{"formula": "I loss from adsorbed cyclo[C(CH3)(SiI2)CHCHCHCH] to give adsorbed cyclo[C(CH3)(SiI)CHCHCHCH] and adsorbed I on Sc/Si-terminated ScSi(010) (axes ordered c < a < b)", "xc": "RPBE//rev-vdW-DF2", "remark": "not checked against measurements; a pose with a barely broken bond is lower", "Δ_rE for separately adsorbed species [eV]": -0.26}
{"formula": "amorphous SiOₓ with x = 1.5 (modelled as Si44O66)", "case": "reaction Si-O + H2 → Si-H + H-O of one molecule with one Si-O bond, mean over 3 typical bonds", "xc": "r2SCAN+rVV10", "remark": "this method missed its lab check on reaction energies; the glass is a bond-switching model; at some sites the attacked bond doesn't fully break", "energy of reaction from the separated gas molecule and glass, negative when energetically favored [eV]": 1.67}
{"formula": "standard-density a-SiO2 network prepared by the bond-switch technique", "case": "reaction Si-O + H2 → Si-H + H-O of one molecule with one Si-O bond, lowest among the bonds of this kind examined", "xc": "PBE0-D3(BJ) on r2SCAN+rVV10 geometries", "remark": "the same calculation in r2SCAN+rVV10 missed its lab check on reaction energies; the glass is a bond-switching model", "energy of reaction from the separated gas molecule and glass, negative when energetically favored [eV]": 0.12}
{"formula": "reaction Al(Me-amd)* → Al* + Me-amd* on Al/Cu-terminated θ-CuAl2(101)", "case": "Me-amd: N,N'-dimethylacetamidinate", "xc": "rev-vdW-DF2", "remark": "this method puts whole depositions too far uphill", "Δ_rE for separately adsorbed species [eV]": 0.17}
{"formula": "otherwise clean GaAs(110) surface", "case": "reaction H* + H* → H2(g) (recombinative desorption) at two bonded surface atoms (In-H and As-H), slab model with a 1.35 nm² lateral cell", "xc": "ωB97M-V//r2SCAN+rVV10", "remark": "not checked against measurements", "energy change of reaction, final state = separated products [eV]": 0.09, "E_rxn, adsorbed final state, no desorption [eV]": -0.03, "energy of desorption of the gaseous product [eV]": 0.12}
{"formula": "*AlCl4 → *AlCl3 + *Cl on the Al/Ru-terminated RuAl(110) facet", "xc": "RPBE//rev-vdW-DF2", "remark": "this method puts whole depositions too far uphill", "Δ_rE for separately adsorbed species [eV]": -0.41}
{"formula": "the reaction Zr(CH3O)(MeCp)2(CH3)* + H* → Zr(MeCp)2(CH3)* + CH3OH* on Al-terminated D023-ZrAl3(110)", "xc": "r2SCAN+rVV10//rev-vdW-DF2", "remark": "this method puts whole depositions too far uphill", "Δ_rE for separately adsorbed species [eV]": 0.79}
{"formula": "the reaction cyclo[CH(SiI)CHCHCHCH]* → cyclo[CH(Si)CHCHCHCH]* + I* on Si/Ti-terminated C54-TiSi2(131) (axes a < b < c)", "xc": "RPBE//rev-vdW-DF2", "remark": "not checked against measurements", "Δ_rE for separately adsorbed species [eV]": -1.18}